DFT results

Crystal  Symmetry  System  Functional  Remark  E_f [eV]
MnCaSrSe₃  Cmcm  neutral vacancy on the Mn sublattice, 36-atom cell, chemical potentials of the pure elements  PBEsol  not the ground state  1.18
RhRuTi₂  Fm-3m  neutral vacancy on the Ru sublattice, 32-atom cell, chemical potentials of the pure elements  HSE06  doubtful: it includes the strain energy of another functional's geometry  2.07
ZnRh₂B  P2₁/m  neutral vacancy on the B sublattice, 32-atom cell, chemical potentials of the pure elements  r2SCAN+SOC  doubtful: it includes the strain energy of another functional's geometry  1.80
AlPS4  C2/m  neutral P interstitial, 48-atom cell, from the pure elements  rVV10  doubtful: the cell isn't fully relaxed  2.22
TiSnS3Se  P3m1  neutral Ti vacancy (next to 3 S and 3 Se), 36-atom cell, from the pure elements  LDA  doubtful: it includes the strain energy of another functional's geometry  5.21
Cd3HgSe3Te  P3m1  neutral Cd interstitial, 32-atom cell, from the pure elements  MACE-MPA-0 (machine-learned potential)  -  0.72
Rh₃FeSc₄  I4/mmm  neutral vacancy on the Rh sublattice (site 1 of 2), 32-atom cell, chemical potentials of the pure elements  r2SCAN+SOC  -  3.17
Cu₄PdTa  F-43m  neutral vacancy on the Pd sublattice, 24-atom cell, chemical potentials of the pure elements  MACE-MPA-0 (machine-learned potential)  -  3.21
ordered Hf₀.₅Zr₀.₅SnS₄  C2/m  neutral vacancy on the S sublattice (next to 2 Sn and 1 Zr), 24-atom cell, chemical potentials of the pure elements  optPBE-vdW  -  1.38
Ta₂ThO₇  P-1  neutral vacancy on the O sublattice (site 4 of 7), 40-atom cell, chemical potentials of the pure elements  PBEsol  doubtful: it relaxed to a cell whose proportions differ from the given one's by over 8%  5.74
ordered Ba₀.₅Ca₀.₅N₂  C2  neutral Ca self-interstitial, 24-atom cell, chemical potentials of the pure elements  PET-MAD-S 1.6 (machine-learned potential)  -  2.42
Ag2CuAl2  R3m  neutral Ag vacancy (next to 9 Ag and 3 Cu), 35-atom cell, from the pure elements  PET-OMat-S (machine-learned potential)  -  0.95